Simulation summary

Task: estimate the DFT-r2SCAN result for (10-10) cleavage of InP (P6₃mc) (wurtzite structure, cut between atomic planes 2.41 Å apart, with In and P outermost on both sides).
Answer: number of broken bonds per unit area 7.0 per nm² and P-wave modulus perpendicular to the plane 117 GPa